Simulation summary

bare TiN(100), full inhibitor layer of acetone (bound by acetone → C3H5O* + ½ H2), 1.78 nm² cell, 3.4 molecules per nm² / r2SCAN+rVV10 / mean carbon-titanium bond length to the surface: 2.54 Å / mean oxygen-titanium bond length to the surface: 1.97 Å / mean Bader (QTAIM) charge of a molecule's largest adsorbed fragment: -0.64 e / difference in cell dipole moment, inhibited minus uninhibited surface (positive if its positive end points outward): -0.52 e Å